We ran r²SCAN on cobalt-site iridium in tetragonal Co$_2$NiAg (I4/mmm) (1 out of 18) and found that its substitutional energy is -0.05 eV.

When chlorine-site tellurium (2-fold site) in monoclinic TaOCl$_2$Br (C2/m) (1 out of 12) is calculated with r2SCAN+rVV10, the substitutional energy is 2.93 eV.

When boron-site tellurium in cubic yttrium hexaboride (Pm-3m) (1 out of 24) is calculated with vdW-DF3-opt1 (remark: doubtful: it includes the strain energy of another functional's geometry), the substitutional energy is 6.68 eV.

When zinc-site copper in orthorhombic Mg$_5$AgZn$_2$ (Fmmm) (1 out of 8) is calculated with BEEF-vdW, the substitutional energy is -0.07 eV.

We ran LDA on bismuth-site sulfur in tetragonal indium bismuthide (P4/nmm) (1 out of 16) (remark: doubtful: it includes the strain energy of another functional's geometry) and found that its substitutional energy is -0.69 eV.

When germanium-site aluminum (next to 1 Ge, 4 Si, 1 V and 4 W) in tetragonal VW$_2$Ge$_3$Si$_3$ (I4mm) (1 out of 12) is calculated with HSE06, the substitutional energy is -0.37 eV.

When platinum-site vanadium in trigonal Zr$_2$SnPtS$_8$ (P-3m1) (1 out of 4) is calculated with HSE06 (remark: doubtful: it includes the strain energy of another functional's geometry), the substitutional energy is -0.71 eV.

When nickel-site platinum in tetragonal Sc$_3$NiAu$_2$ (P4/mmm) (1 out of 4) is calculated with r²SCAN, the substitutional energy is -1.80 eV.